Calculated properties

When Cd1 Mg1 S4 Zn2 in I-42m (-0.75% strain applied along the [110] axis) is calculated with PBEsol, the energy relative to the unstrained cell is 0.269 meV/atom and the uniaxial stress, positive in tension is -0.540 GPa. When Al2 In1 N3 in P3m1 (under biaxial strain of +2.25% in the (10-10) plane) is calculated with PET-OMat-S (machine-learned potential), the energy relative to the unstrained cell is 12.41 meV/atom and the mean in-plane stress, positive in tension is 7.042 GPa. When Ga1 In2 P3 in I-4m2 (under biaxial strain of -2.25% in the (001) plane, other dimensions fixed) is calculated with PBEsol, the energy relative to the unstrained cell is 12.71 meV/atom and the mean in-plane stress, positive in tension is -3.955 GPa. We ran r2SCAN on C1 Ge1 in R-3m (under biaxial strain of -1.5% in the (0001) plane) and found that its energy relative to the unstrained cell is 8.503 meV/atom and its mean in-plane stress, positive in tension is -7.435 GPa. When K1 La2 Nb1 O6 in C2/m (under biaxial strain of +2% in the (001) plane) is calculated with r2SCAN, the energy relative to the unstrained cell is 7.546 meV/atom and the mean in-plane stress, positive in tension is 3.684 GPa. We ran PET-OMAD-S (machine-learned potential) on Al4 As1 P2 Sb1 in R3m (under biaxial strain of -1.5% in the (0001) plane) and found that its energy relative to the unstrained cell is 4.640 meV/atom and its mean in-plane stress, positive in tension is -2.169 GPa. We ran r2SCAN on Al2NP in Pmn21 (+1.5% biaxial strain in the (001) plane) and found that its energy relative to the unstrained cell is 6.128 meV/atom and its mean in-plane stress, positive in tension is 4.454 GPa. We ran r2SCAN on As1 Nb1 in I41md (under biaxial strain of +1% in the (110) plane) and found that its energy relative to the unstrained cell is 4.222 meV/atom and its mean in-plane stress, positive in tension is 3.753 GPa.